Calculated properties

Calculations on CoMnCaGe2 in I-4m2 with r²SCAN yield a L* (CIELAB colour) of 74, a redness (a*) of -1, a colour coordinate b* of 3 and a CIE 1976 a,b chroma of 3. Calculations on Ag2Mg5La in Immm with r²SCAN yield a L* (CIELAB colour) of 86, a redness (a*) of 4, a colour coordinate b* of 8 and a CIE 1976 a,b chroma of 9. Calculations on AgPd2RhSc4 in R-3m with r²SCAN yield a L* (CIELAB colour) of 73, a redness (a*) of -3, a colour coordinate b* of 24 and a CIE 1976 a,b chroma of 25. Calculations on ZrV2P in Cmcm with r²SCAN yield a L* (CIELAB colour) of 78, a redness (a*) of -1, a colour coordinate b* of 2 and a CIE 1976 a,b chroma of 2. Calculations on AlPt2SrSi in P4/nmm with r²SCAN yield a L* (CIELAB colour) of 81, a redness (a*) of 3, a colour coordinate b* of 9 and a CIE 1976 a,b chroma of 9. Calculations on In2Ba3GeSi in Imm2 with r²SCAN yield a L* (CIELAB colour) of 72, a redness (a*) of 0.00, a colour coordinate b* of -3 and a CIE 1976 a,b chroma of 3. With r²SCAN, we obtain for Ni3LaAs2 in C2/m a L* (CIELAB colour) of 75, a redness (a*) of -1, a colour coordinate b* of 4 and a CIE 1976 a,b chroma of 5. With r²SCAN, we obtain for RuFeY in Imma a L* (CIELAB colour) of 81, a redness (a*) of 0.00, a colour coordinate b* of 2 and a CIE 1976 a,b chroma of 2. Calculations on Cu2Pd3Ba in P6/mmm with r²SCAN yield a L* (CIELAB colour) of 79, a redness (a*) of 0.00, a colour coordinate b* of -2 and a CIE 1976 a,b chroma of 2. Calculations on Ga2Au8Sc in C2/m with r²SCAN yield a L* (CIELAB colour) of 85, a redness (a*) of 0.00, a colour coordinate b* of 1 and a CIE 1976 a,b chroma of 1. Calculations on A-site-ordered perovskite Mn4Cu3GdO12 with r²SCAN+U yield a L* (CIELAB colour) of 55, a redness (a*) of 3, a colour coordinate b* of -9 and a CIE 1976 a,b chroma of 9. Calculations on Sn2In2Ag7Mg in I4/mmm with r²SCAN yield a L* (CIELAB colour) of 91, a redness (a*) of 2, a colour coordinate b* of 0.00 and a CIE 1976 a,b chroma of 2.